Computed values

When PtHg₄ [Im3̄m] (r2SCAN-relaxed structure) is calculated with r²SCAN + Boltzmann transport with a constant mean free path (remark: not checked against measurements), the transverse orbital magnetoresistance Δρ/ρ at Bλ = 100 T nm (averaged over three axes) is 2.5 %, the transverse orbital magnetoresistance Δρ/ρ at Bλ = 1000 T nm (averaged over three axes) is 110 %, the longitudinal orbital MR (three-axis average, field × mean free path = 100 T nm) is 1.4 % and the longitudinal orbital MR (three-axis average, field × mean free path = 1000 T nm) is 25 %.
We ran PBEsol + Boltzmann transport with a constant mean free path on cubic perovskite SrNbO₃ [Pm3̄m] (r2SCAN-relaxed structure) (remark: not checked against measurements) and found that its transverse orbital magnetoresistance Δρ/ρ at Bλ = 100 T nm (averaged over three axes) is 0.37 %, its transverse orbital magnetoresistance Δρ/ρ at Bλ = 1000 T nm (averaged over three axes) is 12 %, its longitudinal orbital MR (three-axis average, field × mean free path = 100 T nm) is 0.14 % and its longitudinal orbital MR (three-axis average, field × mean free path = 1000 T nm) is 1.9 %.
When CaGa4 [I4/mmm] (r2SCAN structure) is calculated with r²SCAN + Boltzmann transport with a constant mean free path (remark: not checked against measurements), the transverse orbital magnetoresistance Δρ/ρ at Bλ = 100 T nm (averaged over three axes) is 4.2 %, the transverse orbital magnetoresistance Δρ/ρ at Bλ = 1000 T nm (averaged over three axes) is 72 %, the longitudinal orbital MR (three-axis average, field × mean free path = 100 T nm) is 2.5 % and the longitudinal orbital MR (three-axis average, field × mean free path = 1000 T nm) is 31 %.
When HfCd [P4/nmm] (r2SCAN-relaxed structure) is calculated with PBEsol + Boltzmann transport with a constant mean free path (remark: not checked against measurements), the transverse orbital magnetoresistance Δρ/ρ at Bλ = 100 T nm (averaged over three axes) is 1.0 %, the transverse orbital magnetoresistance Δρ/ρ at Bλ = 1000 T nm (averaged over three axes) is 41 %, the longitudinal orbital MR (three-axis average, field × mean free path = 100 T nm) is 0.57 % and the longitudinal orbital MR (three-axis average, field × mean free path = 1000 T nm) is 17 %.
We ran LAK + Boltzmann transport with a constant mean free path on BaSb₂ [P2₁/m] (relaxed using the r2SCAN functional, b the shortest axis and c the longest) (remark: not checked against measurements; without dispersion, so weakly bound layers or chains may lie too far apart; its Fermi surface is small, so slight doping could change this greatly) and found that its transverse orbital magnetoresistance Δρ/ρ at Bλ = 100 T nm (averaged over three axes) is 9.1 %, its transverse orbital magnetoresistance Δρ/ρ at Bλ = 1000 T nm (averaged over three axes) is 280 %, its longitudinal orbital MR (three-axis average, field × mean free path = 100 T nm) is 3.8 % and its longitudinal orbital MR (three-axis average, field × mean free path = 1000 T nm) is 30 %.
When Y3PbC [Pm-3m] (r2SCAN structure) is calculated with HSE06 + Boltzmann transport with a constant mean free path (remark: not checked against measurements), the transverse orbital magnetoresistance Δρ/ρ at Bλ = 100 T nm (averaged over three axes) is 0.47 %, the transverse orbital magnetoresistance Δρ/ρ at Bλ = 1000 T nm (averaged over three axes) is 18 %, the longitudinal orbital MR (three-axis average, field × mean free path = 100 T nm) is 0.077 % and the longitudinal orbital MR (three-axis average, field × mean free path = 1000 T nm) is 1.5 %.
We ran LAK + Boltzmann transport with a constant mean free path on BaGe [Cmcm] (structure optimized with r2SCAN, axes chosen so that b > a > c) (remark: not checked against measurements) and found that its transverse orbital magnetoresistance Δρ/ρ at Bλ = 100 T nm (averaged over three axes) is 3.8 %, its transverse orbital magnetoresistance Δρ/ρ at Bλ = 1000 T nm (averaged over three axes) is 180 %, its longitudinal orbital MR (three-axis average, field × mean free path = 100 T nm) is 0.38 % and its longitudinal orbital MR (three-axis average, field × mean free path = 1000 T nm) is 5.5 %.
When Rb₂LaNb₂O₇ [Cmcm] (r2SCAN-relaxed structure, c < b < a) is calculated with PBEsol + Boltzmann transport with a constant mean free path (remark: not checked against measurements), the transverse orbital magnetoresistance Δρ/ρ at Bλ = 100 T nm (averaged over three axes) is 0.54 %, the transverse orbital magnetoresistance Δρ/ρ at Bλ = 1000 T nm (averaged over three axes) is 31 %, the longitudinal orbital MR (three-axis average, field × mean free path = 100 T nm) is 0.88 % and the longitudinal orbital MR (three-axis average, field × mean free path = 1000 T nm) is 25 %.
We ran r²SCAN + Boltzmann transport with a constant mean free path on ZrMoGe [Pnma] (relaxed using the r2SCAN functional, b the shortest axis and c the longest) (remark: not checked against measurements) and found that its transverse orbital magnetoresistance Δρ/ρ at Bλ = 100 T nm (averaged over three axes) is 3.2 %, its transverse orbital magnetoresistance Δρ/ρ at Bλ = 1000 T nm (averaged over three axes) is 79 %, its longitudinal orbital MR (three-axis average, field × mean free path = 100 T nm) is 1.3 % and its longitudinal orbital MR (three-axis average, field × mean free path = 1000 T nm) is 26 %.
We ran HSE06 + Boltzmann transport with a constant mean free path on PdTe2 [P-3m1] (r2SCAN structure) (remark: not checked against measurements; without dispersion, so weakly bound layers or chains may lie too far apart) and found that its transverse orbital magnetoresistance Δρ/ρ at Bλ = 100 T nm (averaged over three axes) is 2.2 %, its transverse orbital magnetoresistance Δρ/ρ at Bλ = 1000 T nm (averaged over three axes) is 62 %, its longitudinal orbital MR (three-axis average, field × mean free path = 100 T nm) is 1.6 % and its longitudinal orbital MR (three-axis average, field × mean free path = 1000 T nm) is 47 %.
When YRe₄Si₂ [P4₂/mnm] (r2SCAN-relaxed structure) is calculated with LAK + Boltzmann transport with a constant mean free path (remark: not checked against measurements), the transverse orbital magnetoresistance Δρ/ρ at Bλ = 100 T nm (averaged over three axes) is 1.4 %, the transverse orbital magnetoresistance Δρ/ρ at Bλ = 1000 T nm (averaged over three axes) is 48 %, the longitudinal orbital MR (three-axis average, field × mean free path = 100 T nm) is 0.68 % and the longitudinal orbital MR (three-axis average, field × mean free path = 1000 T nm) is 18 %.
When Y₆Pt₁₃Al₄ [Im3̄m] (r2SCAN-relaxed structure) is calculated with HSE06 + Boltzmann transport with a constant mean free path (remark: not checked against measurements), the transverse orbital magnetoresistance Δρ/ρ at Bλ = 100 T nm (averaged over three axes) is 2.7 %, the transverse orbital magnetoresistance Δρ/ρ at Bλ = 1000 T nm (averaged over three axes) is 58 %, the longitudinal orbital MR (three-axis average, field × mean free path = 100 T nm) is 1.4 % and the longitudinal orbital MR (three-axis average, field × mean free path = 1000 T nm) is 29 %.